Computed values

DFT-PBEsol gives a (110)-cut slab of Fe (about 11 Å thick) (remark: doubtful) a computed band gap of 0.00 eV. DFT-PBE gives the 2H-SeZn(10-10) surface (10.5 Å film) an electron affinity (EA) of 4.04 eV. Experiment gives SeZn (F-43m) an electron affinity of 4.09 eV (approximate value). DFT-PBE gives Na2BaMgPNO8 in P3 a mass density of 3.688 g/cm^3, an average nearest-neighbour interatomic distance of 1.734 Å, a lattice parameter a of 5.206 Å, a lattice constant c of 7.300 Å, an average distance from P to its 4 nearest neighbors of 1.550 Å and an average distance from N to its 4 nearest neighbors of 1.406 Å. MACE-MPA-0 (machine-learned potential) gives N2SiW in P3m1 an E_f of -0.59 eV atom⁻¹. r2SCAN+rVV10 gives the (001) surface of AlSc2N3 in I4/mmm (19.6 Å film) an electron affinity (EA) of 2.72 eV. DFT-PBE gives a neutral Sr vacancy (6-fold site) in α-O8P2Sr3 (52-atom cell) an avg. 1NN radial relaxation around the defect (+ outward, − inward) of 0.077 Å and a maximum atomic displacement in the host lattice of 0.111 Å. DFT-PBE gives the (11-20) surface of nickeline (NiAs) in P63/mmc (9.1 Å film) a work function φ of 4.85 eV. DFT-PBE gives neutral Hf on the W site in HfN2W in P-6m2 (36-atom cell, from the pure elements) (remark: doubtful) an E_form of -2.89 eV.